DFT results

Formula & Case & Theory & WBI_min(Ti–O_carboxyl) & Highest Wiberg bond index for coordination of the ligand's carboxyl oxygen to titanium & WBO(Ti–OH) & Ti–OH₂ bond order (Wiberg) \\
\hline
[Ti(C$_{3}$H$_{2}$O$_{4}$)$_{2}$(OH)(H$_{2}$O)]⁻ anion in water & octahedral, singlet, ligand bound by 4 carboxyl O; ligand, in any protonation state: malonate & ωB97M-V/SMD//B3LYP-D4 with no outer waters & 0.53 & 0.69 & 1.06 & 0.32 \\